Simulation summary

Crystal; Symmetry; Case; Functional; Maximum host-atom displacement [Å]
Sn₃Ge₃N₈; R3; neutral native germanium interstitial, periodic cell with 28 atoms; GGA-PBEsol; 1.151
Ba₃TaTi₂O₉; P4/mmm; neutral native titanium interstitial, periodic cell with 30 atoms; GGA-PBE; 0.363
InGa₃Al₂N₆; P3m1; neutral hydrogen in an interstitial position, periodic cell with 36 atoms; GGA-PBE; 0.278
NaIn₂; P6/mmm; neutral boron in an interstitial position, periodic cell with 36 atoms; GGA-PBE; 0.249
ZrCuSi₂; P4/nmm; neutral boron in an interstitial position, -1% biaxial strain in the (001) plane of the ordered structure, 32-atom supercell; GGA-PBE; 0.286
Sc₂Ge₂Te₅; P3̄m1; neutral native germanium interstitial, periodic cell with 36 atoms; rev-vdW-DF2; 0.239
Ti₃WCN; Imm2; neutral hydrogen in an interstitial position, periodic cell with 30 atoms; GGA-PBE; 0.017
LiC6; P6/mmm; neutral O interstitial, 42-atom cell; r²SCAN; 0.749
wurtzite AlP; P63mc; neutral P interstitial, 36-atom cell; GGA-PBEsol; 1.229
wurtzite GaN; P63mc; neutral Cu interstitial, 36-atom cell; GGA-PBE; 0.140
CSi₃; P3m1; neutral silicon monovacancy (next to 1 C), periodic cell with 36 atoms; GGA-PBEsol; 0.493
SnSiGe₂; P4̄m2; neutral native silicon interstitial, periodic cell with 32 atoms; GGA-PBEsol; 0.188
Mg₃ZnO₄; R3̄m; neutral native oxygen interstitial, periodic cell with 32 atoms; GGA-PBE; 0.635
LiBr; P63/mmc; neutral Li interstitial, 48-atom cell; GGA-PBE; 0.494
InAl₃O₆; R3̄; neutral native aluminum interstitial, periodic cell with 30 atoms; GGA-PBEsol; 1.403
WMoTe₄; P3̄m1; neutral native tungsten interstitial, periodic cell with 36 atoms; rev-vdW-DF2; 1.422
BiPd; P6₃/mmc; neutral native palladium interstitial, periodic cell with 32 atoms; r²SCAN; 0.190
Co₂NiSi₆; P3̄m1; neutral native cobalt interstitial, periodic cell with 36 atoms; GGA-PBE; 0.104
diamond-cubic germanium; Fd3̄m; neutral copper in an interstitial position, periodic cell with 32 atoms; GGA-PBEsol; 0.061
PdNiSi₂; P2₁/m; neutral native nickel interstitial, periodic cell with 32 atoms; GGA-PBE; 0.231
B20 cobalt monosilicide; P2₁3; neutral boron in an interstitial position, periodic cell with 32 atoms; GGA-PBE; 0.301
Si₅C; Imm2; neutral carbon on the silicon site (next to 2 C), periodic cell with 30 atoms; GGA-PBEsol; 0.373
Mg3ICl5; P31m; neutral Cl interstitial, 27-atom cell; r²SCAN+D3(BJ); 0.690
tetragonal lead titanium oxide; -; neutral native lead interstitial, periodic cell with 30 atoms; GGA-PBEsol; 1.020
Na6SbBi; P-6m2; neutral Na interstitial, 24-atom cell; GGA-PBE; 1.435
YCoGa₅; P4/mmm; neutral hydrogen in an interstitial position, periodic cell with 28 atoms; GGA-PBE; 0.139
GeSi₂; Imm2; neutral copper in an interstitial position, periodic cell with 30 atoms; GGA-PBE; 0.057
Al3As2Sb; P3m1; neutral Al interstitial, 48-atom cell; GGA-PBEsol; 0.256
KCu₄Se₃; P4/mmm; neutral nitrogen in an interstitial position, periodic cell with 32 atoms; r²SCAN; 0.844
manganese thiochromite; Fd3̄m; neutral native sulfur interstitial, periodic cell with 28 atoms; GGA-PBEsol; 1.184
rock-salt InN; Fm-3m; neutral H interstitial, 32-atom cell; GGA-PBEsol; 0.230
Hf₂TiNbN₄; Pmmm; neutral oxygen in an interstitial position, periodic cell with 32 atoms; GGA-PBEsol; 0.483